First-principles data

With r²SCAN molecular dynamics, we obtain for the recoil ejection of Zn from the surface of rearranged form of amorphous InGaZnO4 with OH, then modified (added HF: 3.4 per nm²) (kick along the outward normal to the Zn atom, which has 3 Zn-O and 1 Zn-F bonds to the surface and lies 1.29 Å below the highest atom, 1.16 nm² cell at 0 K, one trajectory after a recoil of 10.38 eV) (remark: may be off, as the trajectory didn't conserve energy well; a learned potential made the glass) a PE gain (t = 10.3 fs) of 0.60 eV, a PE gain (t = 19.3 fs) of 1.40 eV, a PE gain (t = 29.8 fs) of 2.80 eV, a PE gain (t = 41.8 fs) of 4.72 eV, a PE gain (t = 58.3 fs) of 6.68 eV and a PE gain (t = 104.82 fs) of 6.20 eV.
Calculations on hexafluorobutadiene adsorbed on bare TiN(111), ending in Ti (non-dissociative adsorption, θ = 1.08 nm⁻²) with vdW-DF2 (remark: the same calculation in r2SCAN+rVV10 missed its lab check; at best metastable, as a reacted form is lower in r2SCAN+rVV10) yield an adsorption energy (negative if bound) of -0.43 eV.
With r²SCAN+rVV10, we obtain for the etch reaction ZnCl2(s) + Htfac(g) → ZnCl(tfac)(g) + HCl(g) (tfac = trifluoroacetylacetonate) of bulk ZnCl2 [Pna21] an energy change of the overall reaction per etched atom of 1.73 eV.
With r²SCAN ΔSCF on r²SCAN+rVV10 geometries, we obtain for a surface Al atom (bonded to 9 Al, and to O of the adsorbate; level with the adsorbate-free surface's top heavy atom) beside reacted W(CO)6 (split into C6O5W (on Al) and O (on Al)) on pristine aluminum (111) substrate (adsorption density 0.91 nm⁻²) (remark: its lab check passed, but had no case like this; other products may be lower) an Al 2p3/2 core-level binding energy relative to EF (calibrated against one experimental peak) of 73.08 eV, a ΔBE(Al 2p3/2) vs. the substrate peak of 0.43 eV, an initial-state contribution to the Al 2p3/2 core-level shift relative to the substrate peak of 0.31 eV and an Al 2p3/2 final-state shift vs. the substrate line of 0.12 eV.